Computed values

monoclinic KTlO [C2/m], neutral v_O, at the O-rich extreme / r2SCAN+rVV10 / E_form 3.48 eV
wurtz-stannite AgCd2GaS4, neutral v_Ag, at the Ag-rich extreme / DFT-r2SCAN / E_form 1.40 eV
monoclinic Li4Fe3Cr3Sb2O16 [Cm], neutral v_O, at the O-rich extreme / DFT-r2SCAN / E_form 3.67 eV
walstromite (BaCa2Si3O9), neutral v_O, at the O-rich extreme / DFT-r2SCAN / E_form 5.65 eV
orthorhombic lithium bismuthate (LiBiO3) [Pccn], neutral v_Bi, at the Bi-rich extreme / DFT-r2SCAN / E_form 7.84 eV
cubic Fe17Ni12 [I-43m], neutral v_Ni, at the Ni-rich extreme / DFT-r2SCAN / E_form 1.45 eV
Mg3Al2Se6 [R-3m], neutral Mg vacancy, Mg-rich / r2SCAN+rVV10 / E_form 4.94 eV
tetragonal AgMg2GaTe4 [I-42m], neutral v_Ag, at the Ag-rich extreme / DFT-r2SCAN / E_form 1.12 eV
orthorhombic ZnNiSi2O6 [Pbca], neutral v_Ni, at the Ni-rich extreme / r2SCAN+U / E_form 5.64 eV
rhombohedral HfNb2C2 [R3m], neutral v_C, at the C-rich extreme / DFT-r2SCAN / E_form 2.37 eV
tetragonal Pt2MnAl [I4/mmm], neutral v_Mn, at the Mn-rich extreme / DFT-r2SCAN / E_form 1.25 eV
cubic Cd4TeSe3 [P-43m], neutral v_Te, at the Te-rich extreme / r2SCAN+rVV10 / E_form 2.65 eV
hexagonal gadolinium indate (GdInO3) [P6_3cm], neutral v_Gd, at the Gd-rich extreme / DFT-r2SCAN / E_form 13.99 eV
orthorhombic KTaWO6 [Ima2], neutral v_W, at the W-rich extreme / r2SCAN+rVV10 / E_form 13.94 eV
orthorhombic NbPtGe [Pnma], neutral v_Nb, at the Nb-rich extreme / DFT-r2SCAN / E_form 0.96 eV
GdAlO3 perovskite [Pnma], neutral Al vacancy, Al-rich / DFT-r2SCAN / E_form 13.01 eV
monoclinic Rb2Zn3O4 [C2/c], neutral v_O, at the O-rich extreme / DFT-r2SCAN / E_form 4.21 eV
tetragonal CdZn4Se5 [I-4m2], neutral v_Se, at the Se-rich extreme / DFT-r2SCAN / E_form 2.95 eV
SrZn2As2 [P-3m1], neutral Zn vacancy, Zn-rich / DFT-r2SCAN / E_form 1.67 eV
Ho3Ge4Si [P-62c], neutral Si vacancy, Si-rich / DFT-r2SCAN / E_form 1.23 eV
rhombohedral LuBiTe3 [R-3m], neutral v_Te, at the Te-rich extreme / r2SCAN+rVV10 / E_form 1.90 eV
rhombohedral GaAlO3 [R32], neutral v_O, at the O-rich extreme / DFT-HSE06 / E_form 5.24 eV
rhombohedral Sc3SbTe2 [R-3m], neutral v_Sc, at the Sc-rich extreme / r2SCAN+rVV10 / E_form 0.78 eV
monoclinic Hg3SeS2 [Cc], neutral v_Hg, at the Hg-rich extreme / DFT-r2SCAN / E_form 1.83 eV